Calculated properties

compound	symmetry	method	bulk modulus K [GPa]
RhZr4Si	P4/mcc, #124	r²SCAN	133
Fe2La5B6	R-3m, #166	r2SCAN+rVV10	64
TiV2C	Cmcm	r²SCAN	226
AlGaSb2	I-42d, #122	r2SCAN+rVV10	57